Simulation summary

Within r²SCAN+rVV10, the silver cadmium indium selenide AgCdInSe3 (Cm, no. 8) is found to have a bulk modulus divided by modulus of rigidity of 4.28, a longitudinal speed of sound of 3.52 km/s, a v_t of 1.48 km/s, a mean acoustic wave velocity of 1.68 km/s, a Θ_D of 165 K and a lower limit of lattice thermal conductivity of 0.39 W/(m·K).
the calcium yttrium silver selenide CaYAgSe3 (Cmcm, no. 63) was studied in r²SCAN + spin-orbit coupling, where its SOC-induced split-off energy of the valence band equals 0.29 eV, its spin-splitting energy ΔE (VB) equals 0.00 meV, its valence-band linear Rashba/Dresselhaus spin-splitting coefficient equals 0.00 eV Å, its energy separation of the spin-split conduction bands equals 0.00 meV and its k-linear conduction-band spin-splitting coefficient equals 0.00 eV Å.